DFT results

crystal  symmetry  theory  atomic volume [Å³/atom]
Zr₂TaOs₅B₂  P4/mbm  r²SCAN  14.1